Computed values

| crystal | case | theory | remark | result |
|---|---|---|---|---|
| clean Si(001)-(2×1) surface | band of the rock of SiH2 bonded to two Si (mixed with the wag of H bonded to two Si; motion of the slab's own bonds; one mode per cell) at the reacting site after the step Si2H6(g) → Si2H5* + H* (at the two atoms of one dimer (bare Si and bare Si)), supercell cross-section 2.4 nm² | r²SCAN+rVV10 | not checked against measurements; the product may have lower forms | IR intensity per cell with the field normal to the surface 1.9 km/mol |
| transition structure for formation of WH(O)2Cl and SiHCl3 via gas-phase ligand exchange of WO2Cl2 with SiH2Cl2 | reaction path with 2S+1 = 1 | ωB97X-D3(BJ) | - | length of the breaking W–Cl bond 2.47 Å; bond order (Mayer) of the W–Cl bond undergoing cleavage 0.56; length of the breaking Si–H bond 1.62 Å; bond order (Mayer) of the Si–H bond undergoing cleavage 0.52; forming W–H bond length 1.82 Å; Mayer bond order of the forming W-H bond 0.39 |
| Ni(tmeda)Cl2 adsorbed on Al-terminated NiAl(100) | tmeda: tetramethylethylenediamine | r²SCAN+rVV10//rev-vdW-DF2 | the same calculation in rev-vdW-DF2 missed its lab check on binding energies; may be bound too weakly, as this method favours another spin; some starts fell apart, so it may be short-lived | G$_{ads}$ (harmonic), 10 Pa, 200 °C -3.48 eV; G$_{ads}$ (harmonic), 10 Pa, 300 °C -3.20 eV; G$_{ads}$ (harmonic), 10 Pa, 400 °C -2.93 eV |
| aluminium nitride | vacancy–Be defect pair ($\mathrm{v_{Al}}$–$\mathrm{Be_{Al}}$), charge -1, spin 3/2, about Cs symmetry, nucleus: Al with 4 N at 1.87 to 1.89 Å, 5.02 Å from the atom with the most spin | r²SCAN on HSE06 geometries | a state with opposed spins is lower; the ground state is unsure; the isotropic part lacks core polarization | isotropic component of the aluminum-27 hyperfine interaction -8.42 MHz; axial part b of the aluminum-27 hyperfine interaction (A∥ = A$_{iso}$ + 2b) 0.38 MHz |
| the gas-phase ion-pair formation e⁻ + Si(OMe)3(acac) → Si(OMe)2(acac)⁺ + OCH3⁻ + e⁻ | acac: acetylacetonato | B2GP-PLYP-D3(BJ)//ωB97X-D3(BJ) | not checked against measurements | E$_{th}$ (thermochemical, 0 K) 6.99 eV |
| amorphous Ta3N5 | reaction Ta-N + CH3OH → Ta-OCH3 + H-N of one molecule with one Ta-N bond, at one 1.98 Å bond picked for a low transition state, with the attacked Ta bonded to 5 N, and the leaving N to 3 Ta at angles of 95° and 159° to the bond | r²SCAN+rVV10 | a learned potential made the glass; the attacked bond doesn't fully break | ZPE correction to the reaction energy (from the gas-phase molecule and pristine glass) 0.10 eV |
| HCO* → CH* + O* step on a θ-CuAl$_{2}$(101) slab with mixed Al/Cu termination | - | r²SCAN+rVV10//rev-vdW-DF2 | not checked against measurements; the surface itself rearranges | reaction energy for separately adsorbed reactants and products -1.55 eV |
| hydroxyl-terminated hexagonal La$_{2}$O$_{3}$(0001) with a surface OH density of 10.0 nm⁻² | band of the O-H stretch of OH bonded to Hf and La (one mode per cell) at the reacting site after the step O-H* + O-HfCl3* → (O)2HfCl2* + HCl (earlier: HfCl4 binds at O-H and loses Cl as HCl), supercell cross-section 1.2 nm² | PBEsol | not checked against measurements; one of several forms of this termination; the product may have lower forms; rough, from few k-points | per-cell infrared absorption intensity summed over x and y in the surface plane 15 km/mol |
| baddeleyite-type hafnium(IV) oxide | Rh substituting for Hf, charge 0, spin 1/2, about C1 symmetry, nucleus: O with 1 Rh at 2.09 Å and 3 Hf at 2.17 to 2.27 Å, 2.09 Å from the atom with the most spin | HSE06 | - | isotropic ¹⁷O hyperfine constant A$_{iso}$ -13.7 MHz; uniaxial hyperfine constant b of the oxygen-17 nucleus (A∥ = a + 2b) -8.61 MHz; ¹⁷O nuclear quadrupole coupling e²Qq/h -4.10 MHz; quadrupole asymmetry parameter 0.29; integrated spin magnetization in the atom's Voronoi volume 0.047 electrons; s-orbital spin population in the atom's PAW sphere 0.002 electrons |
| α-aluminum(III) oxide | Rh substituting for Al, charge +2, spin 1, about C1 symmetry, nucleus: O with 3 Al at 1.89 to 2.06 Å and 1 Rh at 1.90 Å, 1.9 Å from the atom with the most spin | r²SCAN on HSE06 geometries | in a test radical the isotropic part was over 25% off the all-electron value | isotropic ¹⁷O hyperfine constant A$_{iso}$ -11.8 MHz; uniaxial hyperfine constant b of the oxygen-17 nucleus (A∥ = a + 2b) -14.3 MHz |
| O dangling bond (backed by one Ge) with added H near the interface of GeO2 on Ge(001) | d$_{int}$ = 5.0 Å (in a-GeO$_{2}$, from interface #2) | HSE06 | one site in one model | net spin magnetic moment in charge state 0 0.00 Bohr magnetons |
| alpha-quartz silicon(IV) oxide | Mg–Ga defect pair ($\mathrm{Mg_{Si}}$–$\mathrm{Ga_{Si}}$), lowest-energy configuration for each charge state | HSE06 | the pair may not be bound; depends on the cell's size; its two charges lie on unlike sites or axes; not checked against measurements | pressure coefficient of ε(-1/-2) − E$_{V}$ -71 meV/GPa; pressure dependence of the (-1/-2) level depth below E$_{C}$, d(E$_{C}$ − E$_{T}$)/dP 176 meV/GPa |
| amorphous Si3N4 with 4.3 NH2 and 4.3 NH per nm² | N atom (in a molecule with no bond to the surface; bonded to 2 C and Si; accepting an H bond from N) of intact adsorbed SiMe3(NMe2), coverage 0.86 per nm² | HSE06 ΔSCF on r²SCAN+rVV10 geometries | its lab check passed, but had no case like this; one small patch, and a learned potential made the glass; the surface is metastable, as it has a lower form | BE(N 1s) relative to E$_{vac}$ of the surface prior to adsorption (single-line experimental calibration) 403.23 eV; N 1s binding energy shift relative to the substrate peak 2.15 eV |
| fully strained Al$_{0.25}$Ga$_{0.75}$As epilayer on GaAs(001) | As atom (bonded to 3 Ga at 2.43 to 2.44 Å and 1 Al at 2.44 Å; 2.8 Å from the defect's centre; 5.0 Å into the Al0.25Ga0.75As from the interface) at interstitial H (charge -1; 4.8 Å into the Al0.25Ga0.75As from the interface) in a stack | PBEsol ΔSCF on HSE06 geometries | atoms' shifts narrowly missed their lab check; one small model of the interface; the alloy is an ordered stand-in | defect-induced shift in the As 3d binding energy of the same atom -0.37 eV; As 3d binding-energy shift excluding final-state screening, vs. the same atom with no defect -0.37 eV; final-state (screening) contribution to the As 3d binding energy shift relative to the same atom in the defect-free structure 0.00 eV |
| Y-doped GaN (P63mc, 1.39% of Ga sites substituted, 6.1×10²⁰ cm⁻³) | regularly spaced neutral dopants, constrained to the pristine r2SCAN cell, no SO coupling | LAK on r²SCAN geometries | the same calculation in HSE06 missed its lab check | computed bandgap shift upon doping, measured between the host-like band edges 0.046 eV |
| a 3-atom Bi cluster on bare InP(110) | lowest form found, unreacted with the surface | PBEsol | the same calculation in r2SCAN+rVV10 missed its lab check | binding energy per atom relative to isolated adatoms (positive = bound) 0.49 eV; energy required to detach a single atom from the cluster onto the bare surface as an isolated adatom 0.79 eV; cohesive energy per atom of the adsorbed cluster, including its bonding to the surface, vs. free atoms (positive = bound) 2.63 eV |